Computed values

ThK2S3 (#12), temperature: 600, carriers: electrons, doping: 19 | r2SCAN | second-best-axis μ_n at 600 K computed with AMSET 2 cm²/(V s) | ratio of POP to total scattering rate for electrons in the pristine crystal at T = 600 K 98 % | electron POP scattering rate at 600 K (undoped crystal) 567.7 per ps | electron mobility at n = 10¹⁹ cm⁻³ and 600 K (AMSET) 2 cm²/(V s) | electrical conductivity at an electron concentration of 10¹⁹ cm⁻³ and 600 K (AMSET) 4 S/cm | n-type PF_max at 600 K (AMSET, best axis) 3.5 μW/(cm K²)
half-Heusler RhScTe, temperature: 600, carriers: electrons, doping: 19 | r2SCAN | second-best-axis μ_n at 600 K computed with AMSET 48 cm²/(V s) | ratio of POP to total scattering rate for electrons in the pristine crystal at T = 600 K 94 % | electron POP scattering rate at 600 K (undoped crystal) 56.0 per ps | electron mobility at n = 10¹⁹ cm⁻³ and 600 K (AMSET) 39 cm²/(V s) | electrical conductivity at an electron concentration of 10¹⁹ cm⁻³ and 600 K (AMSET) 63 S/cm | n-type PF_max at 600 K (AMSET, best axis) 69.2 μW/(cm K²)
CuYTe2 (#156), temperature: 600, carriers: electrons, doping: 19 | r2SCAN | second-best-axis μ_n at 600 K computed with AMSET 30 cm²/(V s) | ratio of POP to total scattering rate for electrons in the pristine crystal at T = 600 K 95 % | electron POP scattering rate at 600 K (undoped crystal) 118.5 per ps | electron mobility at n = 10¹⁹ cm⁻³ and 600 K (AMSET) 21 cm²/(V s) | electrical conductivity at an electron concentration of 10¹⁹ cm⁻³ and 600 K (AMSET) 33 S/cm | n-type PF_max at 600 K (AMSET, best axis) 60.0 μW/(cm K²)
Bi2Sr2Te5 (#164), temperature: 600, carriers: electrons, doping: 19 | r2SCAN | second-best-axis μ_n at 600 K computed with AMSET 35 cm²/(V s) | ratio of POP to total scattering rate for electrons in the pristine crystal at T = 600 K 98 % | electron POP scattering rate at 600 K (undoped crystal) 166.4 per ps | electron mobility at n = 10¹⁹ cm⁻³ and 600 K (AMSET) 22 cm²/(V s) | electrical conductivity at an electron concentration of 10¹⁹ cm⁻³ and 600 K (AMSET) 36 S/cm | n-type PF_max at 600 K (AMSET, best axis) 2.8 μW/(cm K²)
In2Ba3P4 (#15), temperature: 600, carriers: electrons, doping: 19 | r2SCAN | second-best-axis μ_n at 600 K computed with AMSET 6 cm²/(V s) | ratio of POP to total scattering rate for electrons in the pristine crystal at T = 600 K 95 % | electron POP scattering rate at 600 K (undoped crystal) 258.4 per ps | electron mobility at n = 10¹⁹ cm⁻³ and 600 K (AMSET) 7 cm²/(V s) | electrical conductivity at an electron concentration of 10¹⁹ cm⁻³ and 600 K (AMSET) 11 S/cm | n-type PF_max at 600 K (AMSET, best axis) 12.0 μW/(cm K²)